Computed values

Calculations on BaPbTi$_2$O$_6$ [Amm2] (uniaxial [010] strain of +0.8%) with r2SCAN meta-GGA yield an elastic strain energy of 0.410 meV atom⁻¹ and a uniaxial stress (+ tensile, − compressive) of 1.677 GPa.